- monoclinic Bi$_{2}$NbO$_{4}$Cl$_{3}$ (space group P2$_{1}$/m, no. 11): r2SCAN+rVV10 V/N 18.6 A^3/atom
- monoclinic La$_{6}$AsS$_{5}$ (space group C2/m, no. 12): PBEsol total magnetic moment per atom 0.00 μB per atom
- cubic Zn$_{4}$B$_{6}$O$_{13}$ (space group I$\bar{4}$3m, no. 217): r²SCAN E$_{f}$ -2.31 eV per atom
- Ta2Te2O11 (space group C2/c): r2SCANh total magnetic moment per atom 0.00 μB per atom
- orthorhombic Ni$_{9}$Al$_{6}$Si$_{10}$ (space group Imm2, no. 44): PBEsol modulus of elasticity in shear 81 GPa, Young's modulus E 208 GPa
- tetragonal TiSiS (001) (space group P4/nmm, no. 129), slab: large: r²SCAN meta-GGA (r2SCAN) adsorption energy for *H 0.47 eV
- orthorhombic K$_{2}$Pt$_{3}$S$_{4}$ (space group Fmmm, no. 69): r²SCAN E$_{f}$ -0.83 eV per atom
- triclinic TlGa$_{9}$(OH)$_{10}$F$_{20}$ (space group P$\bar{1}$, no. 2): HSE06 calculated electronic band gap 4.96 eV